* wurtzite AlN (space group P63mc), Si on Al's site next to a vacancy of Al, charge -1, spin 1/2, about C1 symmetry, nucleus: Al with 4 N at 1.86 to 1.89 Å, 1.88 Å from the atom with the most spin: r2SCAN on HSE06 geometries ²⁷Al quadrupolar coupling constant -4.19 MHz, Voronoi spin population of the atom 0.001 electrons
* alpha-Al₂O₃, Ca_Al–Zr_Al complex, charge +1, spin 1/2, about C1 symmetry, nucleus: Al with 6 O at 1.85 to 1.98 Å, 1.87 Å from the atom with the most spin: DD-PBE0 on HSE06 geometries (remark: the sign means little, as η is near 1) ²⁷Al quadrupolar coupling constant 1.22 MHz